DFT results

Q: What does r²SCAN give for Si substituting for As in Cs2Al2As2O9 (space group P-1) (1 in 4)?
A: The total spin magnetic moment of the cell is 1 μB and the maximum local spin moment is 0.665 μB.

Task: estimate the PET-MAD-S 1.6 (machine-learned potential) result for Ba2PtCu (space group R3m).
Answer: elastic stiffness coefficient c11 53.66 GPa, elastic stiffness coefficient c12 24.61 GPa, elastic stiffness coefficient c13 4.23 GPa, elastic stiffness coefficient c33 21.00 GPa and elastic stiffness coefficient c44 -0.64 GPa

Q: What does r²SCAN+SOC give for the (010) surface of monoclinic Mo2AsS2 (space group P21/m, No. 11) (9.5 Å film) (remark: doubtful: it includes the strain energy of another functional's geometry)?
A: The surface energy σ is 1.21 J m⁻².

Q: What does r²SCAN give for MoPt3 (space group P63/mmc)?
A: The formation energy per atom is -0.25 eV atom⁻¹.